DFT results

## W₂CuGaAl₄ (space group No. 25)
r2SCAN results
formation energy from the elements: -0.16 eV atom⁻¹

## BiSbTe₂Se₂ (space group No. 8)
r2SCAN+rVV10 results
ρ_calc: 6.61 g/cm³
energy relative to competing phases: 35 meV per atom
E_coh: 2.86 eV atom⁻¹